At the DFT-r2SCAN level, Bi<sub>2</sub>RuTiO<sub>6</sub> (R-3m, rhombohedral) (under an applied pressure of 3 GPa) shows a cell parameter a of 5.434 Å, a unit cell dimension c of 14.69 Å, a theoretical density of 8.789 g/cc, a mean nearest-neighbour (NN) spacing of 2.042 Å, a shortest Ru–X distance (X in the first shell) of 2.049 Å and a maximum first-shell bond length around ruthenium of 2.049 Å.